First-principles data

Formula  Case  Theory  Remark  Mean electrostatic potential at the upper layer's atoms minus the lower's [mV]
a bilayer of MoSiGeN4 (N-Si-N-Mo-N-Ge-N from the bottom) on MoSiGeN4 (N-Ge-N-Mo-N-Si-N from the bottom) in AbBcBbA BcCaCcB stacking  sites lettered from the bottom, anions in capitals  HSE06 on r²SCAN+rVV10 geometries  not checked against measurements  155.0
stack of two identically oriented MoSi2N4 monolayers in the AbBcBbA BcCaCcB arrangement  biaxial strain of -4%, stacking sequence read from the bottom up, capital letters denote anions  rev-vdW-DF2 with spin-orbit coupling  not checked against measurements  82.8
AcBbA BcCaB-stacked bilayer In2Te3 (α-In2Se3 structure) with the tetrahedral sides facing each other  stacking listed bottom to top, anions in uppercase  rev-vdW-DF2 with spin-orbit coupling  not checked against measurements; a layer's own planes slip at some shifts, so it may keep its form only by symmetry  -42.7